Simulation summary

Task: estimate the ωB97M-V/SMD//B3LYP-D4 with no outer waters and a literature proton hydration energy result for the aqueous half-reaction [SnCl3(OH)(H2O)2] + 2 e⁻ ⇌ [SnCl3(OH)]²⁻ + 2 H2O (remark: this method missed its lab check; the method's mean absolute error on like measurements is 0.49 V).
Answer: standard reduction potential vs SHE 0.10 V

Q: What does ωB97M-V/SMD//B3LYP-D4 with no outer waters give for the 2H⁺/2e⁻ reduction of [Ge(OH)₅]⁻ to [Ge(OH)₃]⁻ and 2 H₂O in water (remark: this method missed its lab check; the method's mean absolute error on like measurements is 0.49 V)?
A: The standard reduction potential vs SHE is -0.14 V.

Q: What does PBE0-D3(BJ)/SMD//B3LYP-D4 with no outer waters give for the aqueous half-reaction [MoOF4(H2O)]⁻ + H⁺ + e⁻ ⇌ [MoF4(OH)(H2O)]⁻ (remark: the same calculation in ωB97M-V/SMD missed its lab check; the method's mean absolute error on like measurements is 0.38 V)?
A: The standard reduction potential vs SHE is -0.42 V.

Q: What does ωB97M-V/SMD//B3LYP-D4 with 12 explicit outer waters give for the aqueous half-reaction [Cu(C3H4N2)(H2O)4]²⁺ + e⁻ ⇌ [Cu(C3H4N2)(H2O)2]⁺ + 2 H2O (ligand, in any protonation state: imidazole) (remark: the method's mean absolute error on like measurements is 0.19 V; a structure keeps a stray imaginary mode)?
A: The standard reduction potential vs SHE is 0.21 V.

Task: estimate the PBE0-D3(BJ)/SMD//B3LYP-D4 with no outer waters and a literature proton hydration energy result for the aqueous half-reaction [CuBr(H2O)4]⁺ + e⁻ ⇌ [CuBr(H2O)3] + H2O (remark: the same calculation in ωB97M-V/SMD missed its lab check; the method's mean absolute error on like measurements is 0.38 V).
Answer: standard reduction potential vs SHE 0.56 V

Q: What does PBE0-D3(BJ)/SMD//B3LYP-D4 with no outer waters and a literature proton hydration energy give for the aqueous half-reaction [Cu(C5H7O2)(H2O)4]⁺ + e⁻ ⇌ [Cu(C5H7O2)(H2O)] + 3 H2O (ligand, in any protonation state: acetylacetonate) (remark: the same calculation in ωB97M-V/SMD missed its lab check; the method's mean absolute error on like measurements is 0.38 V)?
A: The standard reduction potential vs SHE is 0.01 V.

Task: estimate the PBE0-D3(BJ)/SMD//B3LYP-D4 with no outer waters and a literature proton hydration energy result for the aqueous half-reaction [CuF2(H2O)4] + e⁻ ⇌ [CuF2]⁻ + 4 H2O (remark: the same calculation in ωB97M-V/SMD missed its lab check; the method's mean absolute error on like measurements is 0.38 V).
Answer: standard reduction potential vs SHE 0.26 V

Task: estimate the r²SCAN-D4/SMD//B3LYP-D4 with 12 explicit outer waters result for the aqueous half-reaction [PtCl2(OH)3(H2O)]⁻ + 2 H⁺ + 2 e⁻ ⇌ [PtCl2(OH)(H2O)]⁻ + 2 H2O (remark: the method's mean absolute error on like measurements is 0.30 V).
Answer: standard reduction potential vs SHE 0.77 V

Q: What does r²SCAN-D4/SMD//B3LYP-D4 with 12 explicit outer waters give for the aqueous half-reaction [RuF5(H2O)]⁻ + e⁻ ⇌ [RuF5(H2O)]²⁻ (remark: the method's mean absolute error on like measurements is 0.30 V)?
A: The standard reduction potential vs SHE is 0.10 V.

Q: What does PBE0-D3(BJ)/SMD//B3LYP-D4 with 12 explicit outer waters give for the aqueous half-reaction [MoOF(OH)3]⁻ + H2O + e⁻ ⇌ [MoF(OH)5]²⁻ (remark: the method's mean absolute error on like measurements is 0.19 V)?
A: The standard reduction potential vs SHE is -0.85 V.

Task: estimate the PBE0-D3(BJ)/SMD//B3LYP-D4 with 12 explicit outer waters result for the aqueous half-reaction [MoO2F3(H2O)]⁻ + e⁻ ⇌ [MoOF3(OH)2]²⁻ (remark: the method's mean absolute error on like measurements is 0.19 V).
Answer: standard reduction potential vs SHE -0.13 V

Task: estimate the ωB97M-V/SMD//B3LYP-D4 with no outer waters and a literature proton hydration energy result for the aqueous half-reaction [RuF3(OH)(H2O)2] + e⁻ ⇌ [RuF3(OH)(H2O)2]⁻ (remark: this method missed its lab check; the method's mean absolute error on like measurements is 0.49 V).
Answer: standard reduction potential vs SHE 0.65 V

Q: What does r²SCAN-D4/SMD//B3LYP-D4 with no outer waters give for the aqueous half-reaction [CeO(H2O)6]²⁺ + H2O + H⁺ + e⁻ ⇌ [Ce(OH)(H2O)7]²⁺ (remark: the same calculation in ωB97M-V/SMD missed its lab check; the method's mean absolute error on like measurements is 0.26 V; Ce's f orbital was held fixed, which can move it by several kJ/mol)?
A: The standard reduction potential vs SHE is 0.70 V.

Q: What does PBE0-D3(BJ)/SMD//B3LYP-D4 with 12 explicit outer waters give for the aqueous half-reaction [MoOF2(OH)(H2O)2] + e⁻ ⇌ [MoF2(OH)3(H2O)]⁻ (remark: the method's mean absolute error on like measurements is 0.19 V)?
A: The standard reduction potential vs SHE is -0.52 V.

Q: What does PBE0-D3(BJ)/SMD//B3LYP-D4 with no outer waters give for the aqueous half-reaction [MoOCl2(OH)2(H2O)]⁻ + H⁺ + e⁻ ⇌ [MoCl2(OH)3(H2O)]⁻ (remark: the same calculation in ωB97M-V/SMD missed its lab check; the method's mean absolute error on like measurements is 0.38 V)?
A: The standard reduction potential vs SHE is -0.14 V.

Q: What does r²SCAN-D4/SMD//B3LYP-D4 with no outer waters and a literature proton hydration energy give for the aqueous half-reaction [Ni(OH)3(H2O)3] + e⁻ ⇌ [Ni(OH)3(H2O)3]⁻ (remark: the same calculation in ωB97M-V/SMD missed its lab check; the method's mean absolute error on like measurements is 0.26 V)?
A: The standard reduction potential vs SHE is 0.14 V.

Q: What does PBE0-D3(BJ)/SMD//B3LYP-D4 with no outer waters give for the aqueous half-reaction [Cu(OH)3(H2O)] + H2O + H⁺ + e⁻ ⇌ [Cu(OH)2(H2O)3] (remark: the same calculation in ωB97M-V/SMD missed its lab check; the method's mean absolute error on like measurements is 0.38 V)?
A: The standard reduction potential vs SHE is 1.90 V.

Task: estimate the r²SCAN-D4/SMD//B3LYP-D4 with 12 explicit outer waters result for the aqueous half-reaction [Ir(OH)2(H2O)4]²⁺ + H⁺ + e⁻ ⇌ [Ir(OH)(H2O)5]²⁺ (remark: the method's mean absolute error on like measurements is 0.30 V).
Answer: standard reduction potential vs SHE 0.66 V

Q: What does ωB97M-V/SMD//B3LYP-D4 with no outer waters and a literature proton hydration energy give for the electrode reaction [Sn(OH)₃(H₂O)₃]⁺ + 2 e⁻ = [Sn(OH)₃]⁻ + 3 H₂O in water (remark: this method missed its lab check; the method's mean absolute error on like measurements is 0.49 V)?
A: The standard reduction potential vs SHE is 0.15 V.

Task: estimate the r²SCAN-D4/SMD//B3LYP-D4 with 12 explicit outer waters result for the 2H⁺/2e⁻ reduction of [SbCl₂(OH)₄]⁻ to [SbCl₂(OH)₂]⁻ and 2 H₂O in water (remark: the method's mean absolute error on like measurements is 0.30 V).
Answer: standard reduction potential vs SHE 0.59 V

Q: What does PBE0-D3(BJ)/SMD//B3LYP-D4 with 12 explicit outer waters give for the aqueous half-reaction [Sn(HPO4)(OH)4(H2O)]²⁻ + 2 H⁺ + 2 e⁻ ⇌ [Sn(HPO4)(OH)2]²⁻ + 3 H2O (ligand, in any protonation state: phosphate) (remark: the method's mean absolute error on like measurements is 0.19 V)?
A: The standard reduction potential vs SHE is 0.20 V.

Task: estimate the r²SCAN-D4/SMD//B3LYP-D4 with no outer waters result for the aqueous half-reaction [MoO2(H2O)4]²⁺ + H⁺ + e⁻ ⇌ [MoO(OH)(H2O)4]²⁺ (remark: the same calculation in ωB97M-V/SMD missed its lab check; the method's mean absolute error on like measurements is 0.26 V).
Answer: standard reduction potential vs SHE 0.27 V

Task: estimate the PBE0-D3(BJ)/SMD//B3LYP-D4 with no outer waters and a literature proton hydration energy result for the aqueous half-reaction [Cu(C6H5O7)(H2O)3]⁻ + e⁻ ⇌ [Cu(C6H5O7)(H2O)]²⁻ + 2 H2O (ligand, in any protonation state: citrate) (remark: the same calculation in ωB97M-V/SMD missed its lab check; the method's mean absolute error on like measurements is 0.38 V).
Answer: standard reduction potential vs SHE -0.12 V

Task: estimate the ωB97M-V/SMD//B3LYP-D4 with no outer waters and a literature proton hydration energy result for the aqueous half-reaction [Ru(C2H3O2)(H2O)5]²⁺ + e⁻ ⇌ [Ru(C2H3O2)(H2O)5]⁺ (ligand, in any protonation state: acetate) (remark: this method missed its lab check; the method's mean absolute error on like measurements is 0.49 V).
Answer: standard reduction potential vs SHE 0.65 V

Task: estimate the ωB97M-V/C-PCM//B3LYP-D4 with no outer waters result for the aqueous half-reaction [MoOF4(OH)]⁻ + H⁺ + e⁻ ⇌ [MoOF4(H2O)]⁻ (remark: the same calculation in ωB97M-V/SMD missed its lab check).
Answer: standard reduction potential vs SHE 0.96 V

Q: What does ωB97M-V/SMD//B3LYP-D4 with 12 explicit outer waters give for the aqueous half-reaction [Co(CH2N5)(H2O)5]²⁺ + e⁻ ⇌ [Co(CH2N5)(H2O)5]⁺ (ligand, in any protonation state: 5-aminotetrazolate) (remark: the method's mean absolute error on like measurements is 0.19 V; a ligand is largely a radical, so the oxidation state is only formal)?
A: The standard reduction potential vs SHE is 1.58 V.

Q: What does LC-ωPBE-D3(BJ)/SMD//B3LYP-D4 with no outer waters and a literature proton hydration energy give for the aqueous half-reaction [Fe(C6H5N3)(H2O)5]³⁺ + e⁻ ⇌ [Fe(C6H5N3)(H2O)5]²⁺ (ligand, in any protonation state: benzotriazole) (remark: the same calculation in ωB97M-V/SMD missed its lab check; the method's mean absolute error on like measurements is 0.44 V)?
A: The standard reduction potential vs SHE is 1.92 V.

Task: estimate the ωB97M-V/SMD//B3LYP-D4 with 12 explicit outer waters result for the aqueous half-reaction [Sn(C2O4)(OH)2(H2O)2] + 2 H⁺ + 2 e⁻ ⇌ [Sn(C2O4)(H2O)2] + 2 H2O (ligand, in any protonation state: oxalate) (remark: the method's mean absolute error on like measurements is 0.19 V).
Answer: standard reduction potential vs SHE 0.16 V

Task: estimate the LC-ωPBE-D3(BJ)/SMD//B3LYP-D4 with no outer waters result for the aqueous half-reaction [MoO2F(OH)(H2O)2] + H⁺ + e⁻ ⇌ [MoOF(OH)2(H2O)2] (remark: the same calculation in ωB97M-V/SMD missed its lab check; the method's mean absolute error on like measurements is 0.44 V).
Answer: standard reduction potential vs SHE 0.30 V

Q: What does r²SCAN-D4/SMD//B3LYP-D4 with no outer waters give for the aqueous half-reaction [Pd(OH)3(H2O)3]⁺ + 2 H⁺ + 2 e⁻ ⇌ [Pd(OH)(H2O)3]⁺ + 2 H2O (remark: the same calculation in ωB97M-V/SMD missed its lab check; the method's mean absolute error on like measurements is 0.26 V)?
A: The standard reduction potential vs SHE is 1.15 V.

Task: estimate the r²SCAN-D4/SMD//B3LYP-D4 with no outer waters and a literature proton hydration energy result for the aqueous half-reaction [FeCl4]⁻ + e⁻ ⇌ [FeCl4]²⁻ (remark: the same calculation in ωB97M-V/SMD missed its lab check; the method's mean absolute error on like measurements is 0.26 V).
Answer: standard reduction potential vs SHE -0.29 V

Q: What does ωB97M-V/C-PCM//B3LYP-D4 with no outer waters give for the proton-coupled electron transfer [Mo(OH)₃(H₂O)₃]⁺ + e⁻ + H⁺ → [Mo(OH)₂(H₂O)₄]⁺ in water (remark: the same calculation in ωB97M-V/SMD missed its lab check)?
A: The standard reduction potential vs SHE is -0.07 V.